diamond cubic silicon, N–N complex (N_i–N_Si), charge 0, C2 symmetry, local vibrational mode: the highest of 4, shared by the defect's N and N by r2SCAN meta-GGA → harmonic wavenumber 801 cm-1, harmonic wavenumber (64-site cell, one k-point) 793 cm-1, harmonic wavenumber (¹⁵N in place of ¹⁴N at both of the defect's N) 779 cm-1